First-principles data

When a neutral In vacancy (site 5 of 7) in In7GaAsSb7 in P1 (48-atom cell) is calculated with hybrid DFT (HSE06) (remark: doubtful), the net spin magnetic moment per cell is 0.490 μB and the largest local spin magnetic moment μ_spin is 0.024 μB.
When neutral interstitial hydrogen (H_i) in tetragonal Zn2CdSSe2 in I-4m2 (30 atoms/cell) is calculated with r²SCAN+D3(BJ), the net spin magnetic moment per cell is 1 μB and the largest local spin magnetic moment μ_spin is 0.149 μB.